Simulation summary

## Ta3V2C5 in I4/mmm
PET-OMAD-S (machine-learned potential) results
lowest zone-centre optic mode frequency (negative when imaginary): 80.22 cm⁻¹

## (100)-oriented Ti3B4 surface in Immm, 4.5 Å thick film
MS-PBEl results
N(E) within ~0.2 eV of EF: 0.679 states/eV per atom

## ThFeH6 in R-3m, Y substituting for Th, 1 in 4
PBEsol results
cell length a: 4.369 Å
lattice constant c: 10.67 Å
average of the 12 shortest interatomic distances from the doping site: 2.376 Å
relative change in volume per atom: -0.869 %

## Pd6Cu2Ge in P-62m
MACE-MPA-0 (machine-learned potential) results
atomic volume: 14.7 Å^3/atom

## AlPS4 in C2/m, sheet, 2 layers
r2SCAN+D4 results
E_vac − E_VBM: 6.42 eV

## KCdSbCl6 in P312, neutral antimony self-interstitial, relative to the pure elements, supercell of 27 atoms
PBEsol results
defect formation energy: 2.05 eV

## VFePtPd in I-4m2, (100) surface, 5.6 Å film
r2SCAN+rVV10 results
remark: doubtful
net spin moment: 1.19 μ_B/atom

## (100)-oriented MoRh2Co surface in I4/mmm, 5.6 Å thick film
PET-OMat-S (machine-learned potential) results
specific surface energy: 2.64 J/m^2